{"compound": "BeB2C2", "space_group": "Pmmn", "system": "Al_{B} (site 3 of 3), 1/16 substitution", "method": "PBEsol", "remark": "doubtful: the cell isn't fully relaxed", "calculated energy gap between occupied and unoccupied states [eV]": 0.000}
{"compound": "BiIn3Ag2(1 1 0) slab", "space_group": "Fmm2", "system": "film thickness 9.9 Å", "method": "r2SCAN+SOC", "DOS near E_F (about ±0.2 eV) [states/eV per atom]": 0.370}